First-principles data

We ran PBEsol on monoclinic Ga4 N6 Sc1 Y1 (No. 8) (+1.6% biaxial strain parallel to (100), zero out-of-plane strain) and found that its electron effective mass is 0.40 electron masses.
When monoclinic Hf1 N3 Zr2 (No. 15) is calculated with PBEsol, the volume is 11.6 Å³ per atom.